DFT results

We ran PBE+D3(BJ) on the point defect As_Se in MoSeTe (#187) (substituted fraction x = 1/8) and found that its calculated gap between filled and empty levels is 0.000 eV.

We ran LDA on the neutral point defect v_Y in N3Sc2Y (#123) (48-site supercell) and found that its calculated gap between filled and empty levels is 0.000 eV.

When the point defect Fe_Ga (site 1 of 3) in Ga3InTe4 (#156) (substituted fraction x = 1/12) is calculated with PBE+D3(BJ) (remark: doubtful: the moment doesn't fit the electron count, so bands are partly filled on this k-mesh), the calculated gap between filled and empty levels is 0.000 eV.

We ran r2SCANh on a neutral Ge vacancy (site 1 of 2) in ScGe2NbO8 (I-4) (24-atom cell) and found that its calculated gap between filled and empty levels is 1.690 eV, its net spin moment of the cell is 4 μB and its largest spin moment on one atom is 0.693 μB.

When K3SbSe4 (#161) is calculated with HSE06@PBE, the calculated gap between filled and empty levels is 2.316 eV.

When the neutral point defect H_i in 4H-Ge (#194) (72-site supercell) is calculated with PBEsol, the calculated gap between filled and empty levels is 0.000 eV.

We ran PBEsol+D3(BJ) on C2Ge5Si5 (#6) and found that its calculated gap between filled and empty levels is 0.000 eV.

When the neutral point defect Te_W (next to 6 Se) in SeTeW (#187) (36-site supercell) is calculated with r2SCAN+rVV10, the calculated gap between filled and empty levels is 0.000 eV.

When the neutral point defect Be_As in AsBe2K2P (#187) (24-site supercell) is calculated with PBEsol (remark: doubtful: the moment doesn't fit the electron count, so bands are partly filled on this k-mesh), the calculated gap between filled and empty levels is 0.000 eV.

When the neutral point defect Zr_i in S4TiZr (#164) (+1% biaxial strain in the (0001) plane, 24-atom supercell) is calculated with PBE+D3(BJ) (remark: doubtful: the moment doesn't fit the electron count, so bands are partly filled on this k-mesh), the calculated gap between filled and empty levels is 0.000 eV.

We ran rVV10 on Bi substituting for Zr in Ti2ZrS6 (P-3m1) (1 in 4) and found that its calculated gap between filled and empty levels is 0.000 eV.

When Ga5AlN4P2 (Cm) is calculated with WC, the calculated gap between filled and empty levels is 0.000 eV.

When the neutral point defect v_Mo in 2H-MoSe2 (24-site supercell) is calculated with r2SCAN+rVV10, the calculated gap between filled and empty levels is 0.000 eV.

When AsIn2P (#115) is calculated with PBEsol, the calculated gap between filled and empty levels is 0.058 eV.

We ran PBEsol on K3As (P63/mmc) and found that its calculated gap between filled and empty levels is 0.155 eV.

When the point defect Sb_S (next to 1 Mg and 3 Zn) in CdMg2S4Zn (#160) (substituted fraction x = 1/16) is calculated with HSEsol, the calculated gap between filled and empty levels is 0.000 eV.